Calculated properties

Within r2SCAN meta-GGA, V_O near the Al2O3/Al0.25Ga0.75N(0001) interface (Al0.25Ga0.75N(000-1)/a-Al2O3, N face, interface 2, distance 1.1 Å into a-Al2O3) (remark: one site in one model; a metastable level in HSE06; a nearby site is lower; a lower state of another sort isn't counted; the defect moves or rebonds away from this site; a lower structure may be missing; the same calculation in HSE06 missed its lab check) is found to have a (+2/+1) charge transition level above the VBM of Al0.25Ga0.75N of 1.20 eV.
an Al dangling bond (backed by three N) near the interface of Si3N4 on the polar faces of Al0.25Ga0.75N (0.7 Å into the Al0.25Ga0.75N from interface 1, the metal face, (0001), of Al0.25Ga0.75N against Si3N4) was studied in r2SCAN meta-GGA (remark: one site in one model; one charge is only metastable; the same calculation in HSE06 failed its lab check on Si and SiC), where its (0/-1) charge transition level above the VBM of Al0.25Ga0.75N equals 3.41 eV.